DFT results

Formula	Space group	Case	Theory	Atomic volume [Å³ per atom]
Sn<sub>3</sub>Sc<sub>2</sub>N<sub>4</sub>	Pmm2, #25	-	r²SCAN+rVV10	22
InMgSi	P2<sub>1</sub>/c, #14	-	DFT-r2SCAN	22
RhScSrS<sub>4</sub>	P2<sub>1</sub>/m, #11	-	DFT-r2SCAN	23
Pu2C3-type Th<sub>2</sub>C<sub>3</sub>	-	-	DFT-r2SCAN	16
SrTiC	P63/mmc	-	DFT-r2SCAN	19
Co5SiP2	P4/nmm	-	r²SCAN+rVV10	11
TaScO<sub>3</sub>S	P-1, #2	-	r²SCAN+rVV10	14
Pt3HgCd2	Cmcm	no spin	DFT-r2SCAN	18
AgRu<sub>2</sub>P<sub>3</sub>	P2<sub>1</sub>/m, #11	nonmagnetic calculation	r²SCAN+rVV10	15
Fe<sub>4</sub>ZrP<sub>2</sub>	P4<sub>2</sub>/mnm, #136	-	DFT-r2SCAN	13
CuNiVMg<sub>3</sub>	F-43m, #216	-	DFT-r2SCAN	16
BiI<sub>2</sub>F	P-3m1, #164	-	r²SCAN+rVV10	29